Calculated properties

Within PBEsol, Ti_Sr× (site 2 of 2) in Sr3Ta2TiO9 (P-3m1) (45-atom cell, from the pure elements) is found to have a ΔEf of 3.87 eV.
V_W× (next to 4 Mo and 4 W) in ordered W0.75Mo0.25 (Fm-3m) (32-atom cell, Mo-rich) was studied in PET-OMat-S (machine-learned potential), where its ΔEf equals 3.18 eV.
Within PBEsol, Si_Co× in CoIrSi4 (P4/mmm) (24-atom cell, from the pure elements) is found to have a ΔEf of 2.48 eV.
V_Ge× (site 6 of 6) in Sn2Ge6Se7Te (Pm) (32-atom cell, from the pure elements) was studied in HSE06 (remark: doubtful: it includes the strain energy of another functional's geometry), where its ΔEf equals 1.53 eV.
Mg_i× in Mg2Pb5Se7 (P-1) (28-atom cell, from the pure elements) was studied in r2SCAN+rVV10, where its ΔEf equals 1.08 eV.
Within PBEsol, V_Fe× in Fe2Hf3Si4 (C2/m) (36-atom cell, from the pure elements) is found to have a ΔEf of 1.44 eV.
Within PBEsol, V_Zn× (site 1 of 3) in Ca2MgZn4Al3 (P-4m2) (30-atom cell, from the pure elements) (remark: doubtful) is found to have a ΔEf of 0.90 eV.
V_Nb× in ZrNbCN (P3m1) (36-atom cell, from the pure elements) was studied in PET-MAD-S 1.6 (machine-learned potential), where its ΔEf equals 5.53 eV.
Within LDA, O_i× in Zr5Cu3 (P4/mmm) (32-atom cell, Zr-rich) (remark: doubtful: it includes the strain energy of another functional's geometry) is found to have a ΔEf of -5.70 eV.
A neutral Te vacancy (next to 2 Ca and 4 La) in CaLa3Te4 (Cmmm) (32-atom cell, from the pure elements) was studied in SevenNet-0 (machine-learned potential), where its ΔEf equals 3.99 eV.
V_Sn× in Ba4CaSn3O12 (Im-3m) (40-atom cell, from the pure elements) was studied in PBEsol, where its ΔEf equals 11.92 eV.
Within PBEsol, a neutral Sn interstitial in AgAuSn (F-43m) (24-atom cell, from the pure elements) is found to have a ΔEf of 0.91 eV.
Within r2SCAN, O_i× in KRhTe2 (R-3m) (28-atom cell, from the pure elements) is found to have a ΔEf of -1.86 eV.
Within PET-OMat-S (machine-learned potential), V_Ga× in Ti3Ga2N (P4_132) (24-atom cell, from the pure elements) is found to have a ΔEf of 1.96 eV.
Within PET-OMat-S (machine-learned potential), a neutral W vacancy (site 3 of 3) in Hf3Ti2W3C4 (P3m1) (48-atom cell, from the pure elements) is found to have a ΔEf of 2.39 eV.
Within SevenNet-l3i5 (machine-learned potential), V_Zn× (4-fold site) in Sr2Zn3O5 (Immm) (50-atom cell, from the pure elements) is found to have a ΔEf of 2.48 eV.
Within HSE06, V_Sn× in a sheet of TiSnS3Se (36-atom cell, from the pure elements) (remark: doubtful: it includes the strain energy of another functional's geometry) is found to have a ΔEf of 2.76 eV.
Within PBEsol, Mn_Ge× (site 3 of 4) in ScMn6GaGe5 (P-6m2) (39-atom cell, from the pure elements) is found to have a ΔEf of 2.12 eV.
A neutral O vacancy (4-fold site) in RuAgO3 (Pmmm) (30-atom cell, from the pure elements) was studied in MACE-MPA-0 (machine-learned potential), where its ΔEf equals 2.07 eV.
Within PBEsol, a neutral Sc-on-Ti antisite in ScTiMn4 (F-43m) (24-atom cell, from the pure elements) is found to have a ΔEf of 0.43 eV.
Within r2SCAN, Ta_Ge× (next to 1 Ge, 3 Hf and 5 Ta) in Hf2Ta3Ge4 (P2_1/c) (36-atom cell, from the pure elements) is found to have a ΔEf of 3.30 eV.
Within BEEF-vdW, V_Pt× (5-fold site) in BaPt2Ga2 (P4/nmm) (30-atom cell, from the pure elements) (remark: doubtful: it includes the strain energy of another functional's geometry) is found to have a ΔEf of 2.25 eV.
Within r2SCAN, V_P× (next to 3 Al and 1 In) in InAlPAs (P1) (32-atom cell, from the pure elements) is found to have a ΔEf of 4.15 eV.
Ag_Au× (site 2 of 3) in Ba2Au4AgSi3 (P-4m2) (30-atom cell, from the pure elements) was studied in r2SCAN, where its ΔEf equals 0.51 eV.